According to SCAN+rVV10, neutral Snᵢ in S₈SnTi₂Zr (space group No. 10) (24-atom cell) has a calculated gap between filled and empty levels of 0.000 eV. According to mBEEF, the (11-20) surface of YScAu2Ga2 (space group P-3m1) (8.8 Å film) has a density of states within about 0.2 eV of the Fermi level of 0.500 states/eV per atom. At the HISS level, NbRu₆Ti₅ (space group No. 71) shows a density of states within about 0.4 eV of the Fermi level of 0.196 states/eV per atom. According to MACE-MPA-0 (machine-learned potential), ordered Hg₀.₅Zn₀.₅Te (space group No. 156) has a shear modulus (Hill average) of 16.28 GPa, a Young's modulus (Hill average) of 42.88 GPa, an elastic constant C11 of 62.08 GPa, an elastic constant C12 of 32.18 GPa, an elastic constant C13 of 22.88 GPa and an elastic constant C33 of 72.19 GPa. According to PET-OMAD-S (machine-learned potential), In(Sn) (next to 6 S) in S₂SnTe₂Zr (space group No. 156) (1 in 8) (remark: doubtful: it includes the strain energy of another functional's geometry) has a substitution energy of -0.12 eV. According to hybrid DFT (HSE06), Ta3MoW4B4 (space group Amm2) (remark: doubtful: it includes the strain energy of another functional's geometry) has an energy of mixing from TaWB and MoWB in the P4/mbm structure of -8.727 meV/atom. At the DFT (r2SCAN) level, Br₅PRb₂ (space group No. 107) shows a calculated band gap of 2.58 eV. According to DFT-PBEsol, a (10-10)-oriented surface of AuV₆ (space group No. 148) (9.7 Å film) has a work function of 4.35 eV.